Compound, Space group, Case, Theory, Remark, net spin moment [μB/atom]
Rh2Ni3, R-3m, -, LDA (VWN), -, 0.57
(100)-oriented Sr2MnTeO6 surface, "I4/m, No. 87", 11.2-Å-thick slab, HSE06, not the ground state, 0.40
(010)-oriented MgMnBi2S4Cl2 surface, "C2/m, No. 12", 7.7-Å-thick slab, PBEsol, not the ground state, 0.50
(100)-oriented Mn3Ga2Al2 surface, "C2/m, No. 12", 8.1-Å-thick slab, LDA, -, 1.22
(11-20)-oriented LaIrSbO6 surface, "P312, No. 149", 10.6-Å-thick slab, HSE06, -, 0.11
Co2IrNi3GeSi5, "Pmm2, No. 25", -, LDA, -, 0.05
Hf2V2C3, C2/m, "(001) surface, 10.0 Å film", r²SCAN, -, 0.21
RhCo, "I41/amd, No. 141", -, HSE06, -, 1.53
(10-10)-oriented NbMnAs surface, "P-62m, No. 189", 11.1-Å-thick slab, HSE06, not the ground state, 1.09
Hf2Zr2VSe10, C2/m, "sheet, 1 layer", HSE06+D3(BJ), -, 0.07
NdCuSi, "P63/mmc, No. 194", -, PBEsol+SOC, -, 1.05
(110)-oriented Sc5CoAg4 surface, "P4/mmm, No. 123", 6.9-Å-thick slab, r²SCAN+rVV10, doubtful, 0.08
(11-20)-oriented U2SbN2 surface, "P-3m1, No. 164", 5.7-Å-thick slab, rev-vdW-DF2+SOC, "doubtful: the cells may be in different spin or electronic states, so their differences needn't come from the stated change", 0.40
CoCu2Al3, P3m1, "(11-20) surface, 8.2 Å film", PBEsol, -, 0.10
Mn2ZrGe2, I4/mmm, -, HSE06, -, 1.38
(11-20)-oriented Mn6CN2 surface, "P-31m, No. 162", 9.4-Å-thick slab, optPBE-vdW, -, 1.37